Calculated properties

At the r2SCAN on HSE06 geometries level, a substitutional gallium impurity paired with a substitutional platinum impurity in diamond cubic elemental silicon (Fd-3m, no. 227) (0 charge state, S = 1/2, symmetry close to Cs) shows a net spin on all the Ga atoms of 0.01 electrons, a net spin on all the Pt atoms of 0.20 electrons and a net spin on all the Si atoms of 0.78 electrons. At the r2SCAN on r2SCAN+rVV10 geometries level, a Xe atom (bonded to Pt of the surface) of reacted XeF2 (split into Xe (on Pt) and 2 × F (on Pt)) on bare Pt(111) (coverage 0.94 per nm²) (remark: other products may be lower) shows a Bader charge of Xe (ground state) of 0.15 e, a Bader charge of Xe (with the core hole, counting its charge) of 0.86 e and an adsorbate's gain of Bader electrons with the core hole (which overstates the charge transfer) of 0.39. According to PBEsol ΔSCF on r2SCAN+rVV10 geometries, a C atom (bonded to 2 H, N and C) of intact adsorbed (3-aminopropyl)triethoxysilane on dried amorphous SiO2, with strained, exposed Si and 1.4 free OH per nm² (coverage 0.69 per nm²) (remark: not checked against measurements; one small patch, and a learned potential made the glass; the surface is metastable, as it has a lower form) has a core-level C 1s binding-energy shift (relative to C bonded to 2 H, N and C in gaseous APTES) of 1.34 eV. According to r2SCAN+rVV10, the etch step PF3(g) → F (on 1 Al) + PF2 (on 2 Al and 1 O) (PF3 breaking its P-F bond) on bare α-Al2O3(1-102) slab (lateral cell size: 1.22 nm²) (remark: charges from the smooth valence density) has a total Bader charge of the atoms that came from the gas (with the products adsorbed) of -0.19 e. According to r2SCAN+rVV10, polar orthorhombic Hf0.5Zr0.5O2 whose cation sites are 3.12% Al and 3.12% Gd, with 1.56% of the O sites vacant to compensate (fully relaxed, one Hf15Zr15AlGdO63 SQS, uniform switching through the tetragonal P4_2/nmc structure) (remark: 4f levels left out) has a volume per cation site (at the transition state) of 33.76 Å³ and a computed band gap (at the transition state) of 4.38 eV. According to HSE06-D3(BJ)//r2SCAN+rVV10, the reaction O-H* + SiH3(NiPr2) → O-SiH3* + HNiPr2 (first ligand exchange) on hydroxylated m-HfO2(-111) (2.3 terminal OH, 2.3 bridging OH and 2.3 H2O per nm²) (1.31 nm² simulation cell) (remark: r2SCAN+rVV10 missed its lab check on barriers; a higher saddle may lie on the way; the by-product is still bonded) has a reverse barrier (from the adsorbed products) of 0.81 eV. According to r2SCAN+rVV10, the reaction Hf-N + H2 → Hf-H + H-N of one molecule with one Hf-N bond in Hf2Si2O5N2 with an amorphous structure (molecule alongside one representative 2.41 Å linkage but not yet reacted, for attack on Hf (linked to 5 O, 3 N) with N leaving (linked to 2 Si, 2 Hf, at 90°/97°/129° to the bond)) (remark: a learned potential made the glass) has a distance from the attacked Hf to the leaving N of 2.42 Å, a distance from the attacked Hf to the molecule's attacking H of 4.28 Å, a distance from the molecule's attacking H to the transferred H of 0.75 Å and a distance from the leaving N to the transferred H of 3.20 Å. At the PBEsol on HSE06 geometries level, a substitutional gold impurity in diamond-cubic germanium (Fd-3m, no. 227) (at the measured lattice, charge -2, spin 1/2, about Cs symmetry, nucleus: Ge with 4 Ge at 2.45 to 2.46 Å, 6.03 Å from the atom with the most spin, mean of 2 alike) (remark: not a gapped ground state in this method; sensitive to the k-mesh; the isotropic part lacks core polarization) shows an isotropic ⁷³Ge hyperfine coupling a of -9.97 MHz and an axial ⁷³Ge hyperfine coupling b (A∥ = a + 2b) of -1.38 MHz. According to HSE06, Al on Ga's site next to Li on Ga's site in wurtzite GaN (P63mc) (charge -1, spin 1/2, about C1 symmetry, nucleus: Li with 3 N at 1.96 to 1.98 Å, part of the defect, 2.45 Å from the atom with the most spin) has an isotropic ⁷Li hyperfine coupling a of -6.40 MHz, an axial ⁷Li hyperfine coupling b (A∥ = a + 2b) of 2.45 MHz, a quadrupole coupling eQVzz/h of ⁷Li of -0.40 MHz, a field-gradient asymmetry η of 0.06, a net spin on the atom (in its Voronoi cell) of 0.018 electrons and a net s spin on the atom (in its PAW sphere) of -0.001 electrons. According to r2SCAN+rVV10, Re_3 on clean distorted-cubic TaN(100) (minimum-energy configuration found, non-reacted with the surface) (remark: this method missed its lab check; rests on an intact structure that is metastable against reacting with the surface; the slab's magnetism may be an artefact; a soft, vacancy-free slab, unlike the real crystal) has a binding energy per atom against isolated adatoms (positive if bound) of 1.07 eV, an energy to detach one atom as an isolated adatom of 1.78 eV, an energy per atom relative to the bulk metal of 2.64 eV and a binding energy per atom against free atoms (positive if bound) of 5.32 eV. At the RPBE on rescaled r2SCAN geometries level, a suspended (101)-oriented film, 1.19 nm in thickness, of MoSi2 (moly disilicide) (I4/mmm, no. 139) (atomic layers: 12, termination: Si on Mo (both surfaces), as-cut outer layer spacing: 0.99 Å, adsorbate: H (ordered, top surface), coverage: 7.4 atoms/nm²) (remark: this method missed its lab check on elements' work functions) shows a work function (mean of the top and bottom faces) of 4.57 eV. At the r2SCAN level, a boron atom occupying a carbon lattice site paired with a silicon-on-carbon antisite defect in 4H-carborundum (P63mc, no. 186) (polytype 4H, defect charge +1, C position with 4-fold Si coordination at 1.89 Å) (remark: such values missed their lab check) shows an initial-state C 1s binding-energy shift from the perfect crystal (one atom 2.7 Å from the defect's centre) of 0.18 eV, an initial-state C 1s binding-energy shift from the perfect crystal (one atom 2.8 Å from the defect's centre) of 0.23 eV, an initial-state C 1s binding-energy shift from the perfect crystal (mean over 2 atoms 2.9 Å from the defect's centre) of 0.58 eV, an initial-state C 1s binding-energy shift from the perfect crystal (mean over 2 atoms 3.5 Å from the defect's centre) of 0.29 eV, an initial-state C 1s binding-energy shift from the perfect crystal (mean over 2 atoms 4.0 Å from the defect's centre) of 0.23 eV and an initial-state C 1s binding-energy shift from the perfect crystal (one atom 4.2 Å from the defect's centre) of 0.46 eV. According to r2SCAN, a Zn atom (bonded to 5 O at 1.91 to 2.37 Å) in amorphous indium gallium zinc oxide with an atomic ratio of In:Ga:Zn = 4:1:1 (undefected host, quenched structure no. 5) (remark: such values missed their lab check; a learned potential made the glass) has a quadrupole coupling C_Q of ⁶⁷Zn of -21.8 MHz and a field-gradient asymmetry η of 0.51. According to r2SCAN, Fe on Y's site in rhombohedral YOF (R-3m) has a unpaired electrons (charge +3) of 2, a unpaired electrons (charge +2) of 3, a unpaired electrons (charge +1) of 4, a unpaired electrons (charge 0) of 5, a unpaired electrons (charge -1) of 4 and a unpaired electrons (charge -2) of 3. According to r2SCAN, layered hexagonal ZnO, held flat, with Ga substituted on 12.5% of cation sites and 6.25% of cation sites left vacant for charge compensation (zero pressure, one Zn39Ga6O48 SQS) has a lattice constant a of 3.404 Å and a lattice constant c of 4.455 Å. According to r2SCAN, a Ga atom (bonded to 4 O; 2.70 Å from the defect) at interstitial H (charge -1; as H on metal; nearest metals Ga at 1.6 Å, Ga at 2.7 Å, Zn at 2.7 Å, Zn at 3.0 Å and Zn at 3.3 Å) in amorphous In-Ga-Zn oxide (In:Ga:Zn = 1:2:1) (remark: not checked against measurements; a learned potential made the glass; usually not the lowest form at this charge; without the cell's charged background, about 0.2 eV higher per unit of positive charge; with the core hole its sign may differ) has an initial-state Ga 1s binding-energy shift (relative to its element's mean in the defect-free film) of -0.23 eV and an initial-state Ga 1s binding-energy shift (relative to the same atom without the defect) of -0.02 eV. At the DD-RSH-CAM level, interstitial Mn in MgAl2O4 spinel (Fd-3m) (remark: a lower state may be missing; less sure for a partly filled d or f shell; a charge may not be stable; the host's gap may be too wide; this method missed its lab check) shows a transition level above valence band (-1/-3) of 9.12 eV and a transition level below conduction band (-1/-3) of 0.11 eV. At the HSE06 on r2SCAN geometries level, an O atom (bonded to 1 In and 2 Ga at 1.87 to 2.23 Å) in a-InGaO (In:Ga = 1:2) (undefected host, quenched structure no. 7) (remark: such values missed their lab check; a learned potential made the glass) shows a quadrupole coupling C_Q of ¹⁷O of 5.66 MHz. At the LAK ΔSCF on r2SCAN geometries level, the O atom (of those within 4 Å) whose 1s level changes most at an O vacancy (charge +2) in amorphous indium gallium zinc oxide with an atomic ratio of In:Ga:Zn = 5:1:3 (remark: not checked against measurements; a learned potential made the glass; without the cell's charged background, about 0.2 eV higher per unit of positive charge; some sites aren't minima in HSE06; some sites include a lasting rearrangement of the glass) shows a core-level O 1s binding-energy shift (relative to its element's mean in the defect-free film, mean over 27 sites) of 0.21 eV, a core-level O 1s binding-energy shift (relative to its element's mean in the defect-free film, lowest of 27 sites) of -0.76 eV, a core-level O 1s binding-energy shift (relative to its element's mean in the defect-free film, highest of 27 sites) of 1.07 eV, a core-level O 1s binding-energy shift (relative to its element's mean in the defect-free film, mean over the 6 sites where it's bonded to 2 In and 2 Zn) of 0.43 eV and a core-level O 1s binding-energy shift (relative to its element's mean in the defect-free film, mean over the 5 sites where it's bonded to 3 In and 1 Zn) of 0.39 eV. At the transition-state theory on r2SCAN+rVV10 level, the reaction Ge-Se + HBr → Ge-Br + H-Se of one molecule with one Ge-Se bond in GeSe2 with an amorphous structure (scissile bond of 2.44 Å chosen to give a low-energy product, attacked Ge center 2-fold coordinated by Se, departing Se 2-fold by Ge with a bond angle of 94°) (remark: not checked against measurements; a learned potential made the glass; leaves out any barrier to the bond's final parting; no tunnelling or back reaction) shows a log10 of the prefactor in s⁻¹ (including the zero-point term, 25 °C) of 13.2, a log10 of the rate constant in s⁻¹ (once the molecule is beside the bond, 400 °C) of 10.1, a log10 of the rate per bond in s⁻¹ (in equilibrium with the gas at 1 bar, 400 °C) of 3.3, a log10 of the prefactor in s⁻¹ (including the zero-point term, 400 °C) of 12.8, a log10 of the rate constant in s⁻¹ (once the molecule is beside the bond, 900 °C) of 11.2 and a log10 of the rate per bond in s⁻¹ (in equilibrium with the gas at 1 bar, 900 °C) of 4.3. According to RPBE on rescaled r2SCAN geometries, interstitial phosphorus in Pd (palladium) (Fm-3m, no. 225) (ground-state configuration, P adjacent to 6 Pd, P2 gas as the P reservoir) (remark: not checked against measurements; run without spin, though r2SCAN would give the crystal moments) has a solution energy (without zero-point energy) of -1.87 eV and a solution energy (with zero-point energy from r2SCAN) of -1.81 eV. At the PBEsol level, diffusion of the pair of substitutional Si and a vacancy on Al sites in bulk CsCl-type RhAl (remark: not checked against measurements) shows a migration barrier of 2.27 eV. According to binary-encounter-Bethe (BEB) theory on Hartree-Fock orbitals with an ωB97M-V threshold, gaseous Ni(vtms)(CO)3 (name: tricarbonyl(vinyltrimethylsilane)nickel) (remark: not checked against measurements; its ionization threshold is unsure) has an electron-impact ionization rate coefficient (Maxwellian electrons, kT = 2 eV) of 4.4e-16 m³/s, an electron-impact ionization rate coefficient (Maxwellian electrons, kT = 3 eV) of 3.4e-15 m³/s, an electron-impact ionization rate coefficient (Maxwellian electrons, kT = 5 eV) of 2.4e-14 m³/s and an electron-impact ionization rate coefficient (Maxwellian electrons, kT = 10 eV) of 1.4e-13 m³/s. At the ωB97X-D3(BJ) level, the reactant complex (RC) for the ligand-exchange reaction PtF6 + In(CH3)3 → Pt(CH3)F5 + In(CH3)2F in the gas phase (S = 1) shows a In-F distance (bond that the reaction forms) of 2.12 Å and a In-F Mayer bond order (bond that the reaction forms) of 0.45.